First-principles data

Formula; Space group; System; Theory; Result
PdPtCdPb; Cmcm; (010) surface, slab: large; RPBE; "SH adsorption energy (RPBE) -0.24 eV; NH₃ adsorption energy (RPBE) -0.09 eV; ΔE_SH* − ΔE_NH₃* calculated with RPBE -0.15 eV"
Ca4TiSnGe4F30; R-3; -; hybrid DFT (HSE06); calculated band gap E_g 4.5 eV
ZnMo2O7; P-421m; no spin; r²SCAN+U; ρ 3.93 g/cc
Rb₂CdO₂; Pbcn; -; DFT (r2SCAN); "ρ 4.94 g/cc; E_compound − E_competing phases -23 meV/atom; cohesive energy per atom 2.90 eV/atom"
spinel ZnGa2O4; Fd-3m; -; DFT (r2SCAN); V/N 10 Å3/atom
olivine-type Mg₂GeS₄; -; -; DFT (r2SCAN); "ρ 2.87 g/cc; E_compound − E_competing phases -38 meV/atom; cohesive energy per atom 3.90 eV/atom"
Sr₁₆Hf₇PoO₃₂; P2/m; -; DFT (r2SCAN); magnetic moment per atom 0.0 μB/atom
W(N₃)₆; P3̄; -; the study of doping limits (r²SCAN+rVV10, against HSE06's band edges); p-type Fermi level limit above E_v 2.68 eV
RuTeS(001); Pbca; -; r²SCAN+rVV10; surface formation energy 1.1 J/m²
CsRbW₃Tc₃Sb₃Se₃; P2₁/m; -; r²SCAN+rVV10; formation energy per atom -0.4 eV/atom
LiNO₃; R3̄; -; hybrid DFT (HSE06); calculated band gap E_g 4.6 eV
Mg₂GeSiN₄; Pc; -; DFT (r2SCAN); magnetic moment per atom 0.0 μB/atom
RhTc₂O₆; P4₂/mnm; non-spin-polarized; DFT (r2SCAN); "ρ 6.83 g/cc; cohesive energy per atom 5.27 eV/atom; electronic density of states at the Fermi level N(E_F) 0.481 per eV per atom"
Ga3CrO6; Amm2; -; r²SCAN+U; formation energy per atom -2.2 eV/atom
LaYS₄; P2₁; -; rev-vdW-DF2; formation energy per atom -1.9 eV/atom
Ag8CuMg15Ga7TiS32; P1; -; r²SCANh; magnetic moment per atom 0.0 μB/atom
Rb₃KPd₂Te₂O₁₀; Pmmn; -; DFT (r2SCAN); magnetic moment per atom 0.0 μB/atom
TiSnF₆; P4̄3m; -; DFT (r2SCAN); "ρ 2.90 g/cc; cohesive energy per atom 4.84 eV/atom"
FeNbO₄(100); I4₁md; -; DFT (r2SCAN); ionization potential 7.2 eV
Co₃Ni₂BeGe₃; P3m1; -; DFT (r2SCAN); "ρ 8.42 g/cc; E_compound − E_competing phases 163 meV/atom; cohesive energy per atom 4.37 eV/atom; electronic density of states at the Fermi level N(E_F) 0.45 per eV per atom"
La3Y3O8(NO3)2; P-1; -; DFT (r2SCAN); magnetic moment per atom 0.0 μB/atom
CuCd2InS4; I-42m; neutral Cu vacancy, Cu-rich; DFT (r2SCAN); energy of formation 0.9 eV
AuGe₆P₆(101̄); C2/m; -; DFT (r2SCAN); surface formation energy 0.2 J/m²
Al₄SeS₃; P6₃/mmc; -; r²SCAN+rVV10; V/N 23 Å3/atom